Simulation summary

PBEsol, with HSE06's band energies gives MgBeSe₂ [I-42d, no. 122] a weighted hole mobility μw,h of 44 cm²/(V s) and an in-plane hole mobility (ab plane of a tetragonal, trigonal or hexagonal crystal) of 51 cm²/(V s).